{"formula": "Sn₂Pb₃Se₅", "sg": "R3̄m", "case": "(112̄0) surface plane, 4.3-Å-thick slab", "xc": "DFT (LDA)", "ionisation energy [eV]": 4.9}